Computed values

At the PBE0-D3(BJ) level, gaseous Ti(C5Me5)(OMe)3 shows a shortest Ti-C distance, centre to ligand of 2.358 Å, a r_max(Ti–C), central atom to ligand of 2.402 Å, a shortest Ti-O distance, centre to ligand of 1.796 Å, a r_max(Ti–O), central atom to ligand of 1.844 Å, a partial charge on the central Ti from IAO population analysis of 1.42 e and a Q_Bader of the central Ti of 2.17 e.